Within non-SCC DFTB+LJ (tight binding), 1T-MoS2 in P-3m1 (at 2 GPa) is found to have a calculated bandgap of 0.00 eV.
cubic WTl2Br6 in Fm-3m (biaxially strained by -1% in the (111) plane) was studied in DFT-HSE06 (remark: doubtful: the cell isn't fully relaxed), where its calculated bandgap equals 0.23 eV.